We ran r²SCAN on r²SCAN+rVV10 geometries on a surface Al atom (bonded to 3 N; 2.0 Å below the adsorbate-free surface's top heavy atom) beside intact adsorbed MoO2Cl2 on AlN(0001), with three F for every four top Al atoms (coverage 1.00 per nm²) (remark: the slab has an unscreened polarization field; a bond of the surface opens) and found that its ground-state q_Bader(Al) is 2.37 e and its Bader charge of Al with the core hole (hole charge included) is 2.58 e. When the reactant complex of the gas-phase abstraction Cu(hfac)(cod) + OH → Cu(cyclo[CH2CH2CHCHCH2CHCHCH])(hfac) + H2O (doublet; cod: 1,5-cyclooctadiene, hfac: hexafluoroacetylacetonate) is calculated with ωB97X-D3(BJ), the C-H bond length (bond that breaks during the reaction) is 1.10 Å, the Mayer bond order (MBO) of the C–H bond cleaved during the reaction is 0.93, the O-H internuclear distance for the bond formed in going from reactants to products is 2.57 Å and the MBO(O–H) for the bond formed during the reaction is 0.00. When the surface step chd* → cyclo[CH2CHCHCHCHCH]* + H* on the Rh(111) surface carrying 3.0 preadsorbed PF3 per nm² (1.01 nm² cell, chd: 1,3-cyclohexadiene) is calculated with rev-vdW-DF2 (remark: this method missed its lab check on clean surfaces' barriers; any barrier to entering the layer is left out; the saddle is mainly another motion than the bond's breaking), the TS energy vs. gas-phase reactant is -1.95 eV. When a freestanding Hf0.5Zr0.5O2 membrane with (112) faces and 8 cation layers, derived from the tetragonal P42/nmc polymorph (indexing cell 3.6 × 3.6 × 5.2 Å, alternate-plane Hf/Zr order, adsorbate per face: 3 O as peroxide per 37 Å²) is calculated with LDA on r²SCAN+rVV10 geometries (remark: not checked against measurements), the absolute value of the vacuum-level discontinuity across the film is 0.17 eV. When gaseous La(NH2)(NEtMe)2 (name: amidobis(ethylmethylamido)lanthanum) is calculated with ωB97M-V//ωB97X-D3(BJ), the E(cation, optimized) − E(cation, neutral geometry) is -0.65 eV and the E(anion, optimized) − E(anion, neutral geometry) is -0.09 eV. We ran r²SCAN+rVV10 on h-BN-like Zn0.67Mg0.33O with 12.5% La and 6.25% compensating vacancies on the cation sublattice, constrained to be planar (cell and ions relaxed to zero stress, single Zn23Mg16La6O48 SQS cell) and found that its effective coordination number of zinc is 4.1, its mean bond length around Zn is 2.016 Å, its effective coordination number of magnesium is 4.5, its mean bond length around Mg is 2.033 Å, its effective coordination number of lanthanum is 4.9 and its mean bond length around La is 2.343 Å. When an aluminum vacancy in aluminum arsenide (spin state with total moment 2 μB for defect charge -1 and 1 μB for defect charge -2) is calculated with r2SCAN (remark: the spin is unsure; other motions may carry the capture; such barriers missed their lab check, and real ones can be far lower), the Marcus barrier for hole capture in charge state -2 is 0.61 eV. When substitutional copper on the yttrium site in cubic yttrium oxide [Ia-3] (charge +2, spin 1, on the Y site with 6 O at a mean 2.28 Å, about C1 symmetry, nucleus: Y with 6 O at 2.18 to 2.36 Å, 2.27 Å from the atom with the most spin) is calculated with DD-PBE0 on HSE06 geometries (remark: hardly checked against measurements for such a metal; a lower, rearranged state exists; the isotropic part lacks core polarization), the A_iso(⁸⁹Y) is 5.36 MHz and the Y-89 axial HFCC b (A∥ = a_iso + 2b) is -1.09 MHz. When the reaction Al(C2H5)(Cp)* → Al(C2H5)* + (Cp)* on Al/Ru-terminated RuAl(110) is calculated with rev-vdW-DF2, the aluminum-carbon distance in the activated complex (bond being broken) is 2.77 Å, the magnitude of the imaginary vibrational wavenumber at the saddle point, slab kept rigid is 125 1/cm, the total net Bader charge of the adsorbed species in the TS geometry is 0.29 e and the ΔZPE‡ (forward) is -0.02 eV. When the formation of [Zr(H3SiO4)(OH)2(H2O)3]⁺(aq) from [Zr(H3SiO4)(OH)(H2O)6]²⁺(aq) with release of H⁺ and 2 H2O into solution (ligand, in any protonation state: silicate) is calculated with r²SCAN-D4/SMD//B3LYP-D4 with 12 explicit outer waters (remark: the same calculation in ωB97M-V/SMD missed its lab check; the method's mean absolute error on like measurements is 2.6 log units), the negative base-10 logarithm of the acid dissociation constant at 25 °C is 0.8. We ran HSE06 (partly with r²SCAN force constants) + T-matrix on substitutional iron on the silicon site in 4H-silicon carbide (polytype 4H, Si h-site, defect charge +2, spin 2S = 2) (remark: not checked against measurements; the defect's scattering is probably a little low; a charged defect's resonance can depend on the cell's size; leaves out scattering by the defect's spin or reorientation; from a small supercell, whose images affect the defect strongly) and found that its lowest resonance frequency in phonon scattering from the phase shifts, including broad resonances is 6.6 THz. When a surface Ga atom (bonded to H and 3 O; 0.1 Å above the adsorbate-free surface's top heavy atom) beside reacted Si2H6 (split into H5Si2 (on O) and H (on Ga)) on bare β-Ga2O3(010) (coverage 0.73 per nm²) is calculated with HSE06 ΔSCF on r²SCAN+rVV10 geometries (remark: its lab check passed, but had no case like this; the surface is metastable, as it has a lower form; its calibration, in a metal, may not carry over; other products may be lower), the EB(Ga 2p3/2) (adsorbate-free surface E_vac = 0, calibrated to one experimental line) is 1123.28 eV.